| Compound | Space group | System | Method | Theoretical E_g^dir [eV] | measured |
|---|---|---|---|---|---|
| perovskite ZnKF₃ | - | +2% uniaxial strain along [001], other dimensions held | HSE06@PBE | 7.658 | - |
| ZnTe | F4̄3m | +0.5% biaxial strain in the (001) plane | PBEsol | 1.231 | unstrained ZnTe (F-43m): band gap = 2.28 eV (298 K) |